DFT results

Crystal  Symmetry  Case  Method  D(E) averaged from about 0.2 eV below to about 0.2 eV above E_F [states/eV per atom]  Fermi-surface average of v_F [10⁵ m/s]
AuIrMoV  Pmmm  constrained to the VMoIrRh lattice  MS-PBEl  0.657  3.954